{"formula": "reaction CH₃CH₂C(O)CHCHCHCHCH* + O* → CH₃CH₂C(O)CHCHCCHCH* + OH* on the Mo(110) surface", "xc": "optB88-vdW//rev-vdW-DF2", "remark": "the same calculation in rev-vdW-DF2 missed its lab check", "E_act vs. separately adsorbed reactants [eV]": 1.39}
{"formula": "reaction CHCCCH₂CHC* + O* → CHCCCHCHC* + OH* on the Rh(211) surface", "xc": "r²SCAN+rVV10//rev-vdW-DF2", "remark": "the same calculation in rev-vdW-DF2 missed its lab check; the slab's lower magnetic state isn't used", "E_act vs. separately adsorbed reactants [eV]": 1.26}